DFT results

* CaCo2P2 (space group I4/mmm): PET-OMat-S (machine-learned potential) (remark: without LO-TO splitting) highest zone-center phonon frequency 358 cm-1
* rutile GeO₂ (space group P4₂/mnm), +4.5% shear strain between [001] and [100]: MACE-MPA-0 (machine-learned potential) energy relative to the unstrained cell 8.474 meV/atom, shear stress 6.169 GPa
* CdMgZnSSe₂ (space group Cc): WC formation energy -0.87 eV/atom
* intermetallic Nb₆MoSn (space group Pm-3): PBEsol (remark: doubtful) density of states within about 0.2 eV of the Fermi level 0.670 states/eV per atom